DFT results

r2SCAN meta-GGA gives trigonal YPd3Cu8 (space group P3m1) a real part of the dielectric function at 633 nm of -9.0 and a dielectric loss factor ε″ at 633 nm wavelength of 22.